Simulation summary

At the B3LYP-D4/C-PCM with no outer waters level, the [Pb(C4H4O6)(H2O)] species in an aqueous medium (distorted seesaw, singlet, ligand bound by 1 alcohol OH and 2 carboxyl O, protonated at alcohol O and coordinated alcohol O; ligand, in any protonation state: L-tartrate) shows a Pb–O coordination distance for the bound carboxyl group of 2.380 Å, a bond length from Pb to the ligand's alcohol OH of 2.574 Å and a Pb–OH₂ distance of 2.582 Å.